Simulation summary

Within harmonic transition-state theory on r²SCAN+rVV10//rev-vdW-DF2, the reaction CH3OH* → CH2OH* + H* on W(110) (remark: the same calculation in rev-vdW-DF2 missed its lab check on barriers) is found to have a log10 k_fwd (s⁻¹) at 200 °C of 5.8, a log10 k_fwd (s⁻¹) at 300 °C of 6.9, a log10 k_fwd (s⁻¹) at 400 °C of 7.6, a log10 of the site-normalized backward rate constant in s⁻¹ at unit coverages, 300 °C of -0.4 and a common logarithm of the reaction probability per molecule striking the surface from the gas at 300 °C of -0.6. Within harmonic transition-state theory on optB88-vdW//rev-vdW-DF2, the reaction B2* → 2 B* on Ru(10-15) (remark: the same calculation in rev-vdW-DF2 missed its lab check on barriers) is found to have a log10 k_fwd (s⁻¹) at 200 °C of 8.4, a log10 k_fwd (s⁻¹) at 300 °C of 9.3, a log10 k_fwd (s⁻¹) at 400 °C of 9.9 and a log10 of the site-normalized backward rate constant in s⁻¹ at unit coverages, 300 °C of 2.4. Within harmonic transition-state theory on RPBE//rev-vdW-DF2, the surface reaction Ti(N(CH3)2)2Cl2(ads) + Al(CH3)2(ads) → Ti(N(CH3)2)2Cl(ads) + Al(CH3)2Cl(ads) on aluminum-terminated γ-TiAl(110) is found to have a 200 °C forward rate constant per site at unit coverages, log10(k/s⁻¹) of 4.0, a 300 °C forward rate constant per site at unit coverages, log10(k/s⁻¹) of 5.4, a 400 °C forward rate constant per site at unit coverages, log10(k/s⁻¹) of 6.3 and a log10 of the site-normalized backward rate constant in s⁻¹ at unit coverages, 300 °C of 1.6. the dissociation of adsorbed Ni(CO)3 into adsorbed Ni(CO)2 and CO on Ni/Si-terminated NiSi(010) (lattice parameters b < a < c) was studied in harmonic transition-state theory on rev-vdW-DF2 (remark: this method missed its lab check on barriers), where its log10 k_fwd (s⁻¹) at 200 °C equals 11.5, its log10 k_fwd (s⁻¹) at 300 °C equals 11.8, its log10 k_fwd (s⁻¹) at 400 °C equals 12.0 and its log10 of the site-normalized backward rate constant in s⁻¹ at unit coverages, 300 °C equals 8.4. MoOBr3* dissociation to MoOBr2* + Br* on C/Mo(110) with 8.9 C atoms/nm² (periodic surface cell of 1.12 square nanometres) was studied in harmonic transition-state theory on optB88-vdW//rev-vdW-DF2 (remark: the same calculation in rev-vdW-DF2 missed its lab check on clean surfaces' barriers; the surface itself rearranges; an adsorbed state may be short-lived; the layer has a lower arrangement that the search missed; may include a further rebuilding of the surface), where its log10 k_fwd (s⁻¹) at 200 °C equals 12.4, its log10 k_fwd (s⁻¹) at 300 °C equals 12.4 and its log10 k_fwd (s⁻¹) at 400 °C equals 12.4. Within harmonic transition-state theory on rev-vdW-DF2, conversion of the ring species cyclo[C(CCH)CCHCHCH]* to cyclo[C(CCH)CCCHCH]* with release of H* onto Ir(211) (remark: this method missed its lab check on barriers) is found to have a log10 k_fwd (s⁻¹) at 200 °C of 1.8, a log10 k_fwd (s⁻¹) at 300 °C of 4.0, a log10 k_fwd (s⁻¹) at 400 °C of 5.5 and a log10 of the site-normalized backward rate constant in s⁻¹ at unit coverages, 300 °C of 6.0. Within harmonic transition-state theory on r²SCAN+rVV10//rev-vdW-DF2, the reaction PO* → O* + P* on Al-terminated Al3Ta(110) (remark: the same calculation in rev-vdW-DF2 missed its lab check on barriers; the saddle is mainly another motion than the bond's breaking) is found to have a log10 k_fwd (s⁻¹) at 200 °C of 10.6, a log10 k_fwd (s⁻¹) at 300 °C of 11.0, a log10 k_fwd (s⁻¹) at 400 °C of 11.2 and a log10 of the site-normalized backward rate constant in s⁻¹ at unit coverages, 300 °C of -2.4. Within harmonic transition-state theory on rev-vdW-DF2, the reaction Co(acac)* → Co(CH3C(O)CHC(CH2)O)* + H* on Si-terminated CoSi2(111) (acac: acetylacetonate) (remark: this method missed its lab check on barriers) is found to have a log10 k_fwd (s⁻¹) at 200 °C of 2.7, a log10 k_fwd (s⁻¹) at 300 °C of 4.5, a log10 k_fwd (s⁻¹) at 400 °C of 5.7 and a log10 of the site-normalized backward rate constant in s⁻¹ at unit coverages, 300 °C of 2.3. Within harmonic transition-state theory on rev-vdW-DF2, the step in which adsorbed Rh(CH3)(PF3)2 and adsorbed H react to give adsorbed Rh(PF3)2 and adsorbed CH4 on Al/Rh-terminated RhAl(110) (remark: this method missed its lab check on barriers) is found to have a 200 °C forward rate constant per site at unit coverages, log10(k/s⁻¹) of 8.3, a 300 °C forward rate constant per site at unit coverages, log10(k/s⁻¹) of 9.2, a 400 °C forward rate constant per site at unit coverages, log10(k/s⁻¹) of 9.8 and a log10 of the site-normalized backward rate constant in s⁻¹ at unit coverages, 300 °C of 0.5. the reaction SiHF3* → SiHF2* + F* on Si-terminated NiSi2(111) was studied in harmonic transition-state theory on RPBE//rev-vdW-DF2, where its log10 k_fwd (s⁻¹) at 200 °C equals -2.5, its log10 k_fwd (s⁻¹) at 300 °C equals 0.0, its log10 k_fwd (s⁻¹) at 400 °C equals 1.7, its log10 of the site-normalized backward rate constant in s⁻¹ at unit coverages, 300 °C equals -2.2 and its common logarithm of the reaction probability per molecule striking the surface from the gas at 300 °C equals -16.2. CH3OH_ads → CH2OH_ads + H_ads on aluminum-terminated RuAl(100) was studied in harmonic transition-state theory on optB88-vdW//rev-vdW-DF2 (remark: the same calculation in rev-vdW-DF2 missed its lab check on barriers), where its log10 k_fwd (s⁻¹) at 200 °C equals -2.3, its log10 k_fwd (s⁻¹) at 300 °C equals 0.2, its log10 k_fwd (s⁻¹) at 400 °C equals 2.0, its log10 of the site-normalized backward rate constant in s⁻¹ at unit coverages, 300 °C equals -1.7 and its common logarithm of the reaction probability per molecule striking the surface from the gas at 300 °C equals -9.4. the reaction CH3O* + NH3* → CH3OH* + NH2* on N-terminated ε-TaN(10-11) was studied in harmonic transition-state theory on rev-vdW-DF2 (remark: this method missed its lab check on barriers), where its 200 °C forward rate constant per site at unit coverages, log10(k/s⁻¹) equals -1.2, its 300 °C forward rate constant per site at unit coverages, log10(k/s⁻¹) equals 1.1, its 400 °C forward rate constant per site at unit coverages, log10(k/s⁻¹) equals 2.8 and its log10 of the site-normalized backward rate constant in s⁻¹ at unit coverages, 300 °C equals 6.3.